Within rVV10, I4ORbTa (space group No. 5) is found to have an energy of formation of -1.56 eV per atom.

AsB5PSb3 (space group No. 160) was studied in DFT-PBEsol, where its energy of formation equals 0.23 eV per atom.

Within optB88-vdW, BiCl6Cs2Li (space group No. 225) is found to have an energy of formation of -1.89 eV per atom.

MgZnSb2O7 (space group C2) was studied in DFT-r2SCAN, where its energy of formation equals -1.70 eV per atom.

Within r2SCAN+rVV10, MnO6Pt3 (space group No. 65) (remark: not the ground state) is found to have an energy of formation of -0.98 eV per atom.

BeTe (space group P42/mnm) was studied in DFT (LDA), where its energy of formation equals -0.28 eV per atom.

In5N2PSbAs (space group Cm) was studied in DFT-r2SCAN, where its energy of formation equals -0.05 eV per atom.

Within r2SCAN+SOC, MgNZr3 (space group No. 221) is found to have an energy of formation of -0.81 eV per atom.

SrYPt2Zn2 (space group P-3m1) was studied in revTPSS, where its energy of formation equals -0.72 eV per atom.

Within DFT-HSE06, Bi2CaHfO6 (space group No. 146) is found to have an energy of formation of -2.24 eV per atom.

Within PET-OMAD-S (machine-learned potential), AlAs4GaIn2 (space group No. 160) is found to have an energy of formation of -0.26 eV per atom.

Within DFT-HSE06, AuSbAs (space group P3m1) is found to have an energy of formation of 0.06 eV per atom.